Calculated properties

NbPBr in P-6m2, -0.75% biaxial strain in the (0001) plane
functional: PBE+D3(BJ)
energy relative to the unstrained structure: 0.833 meV per atom
mean in-plane stress (negative in compression): -1.086 GPa